Computed values

At the r2SCAN level, V4P3S in Pmm2, No. 25 shows a B0 of 115 GPa. At the r2SCAN+rVV10 level, SrCa2PbTe4 in P4/mmm shows a B0 of 41 GPa. According to r2SCAN, Nb3W in Cmme, No. 67 has a B0 of 201 GPa. At the r2SCAN level, Cs4Cu2Cd5S8 in Pnc2, No. 30 shows a B0 of 24 GPa.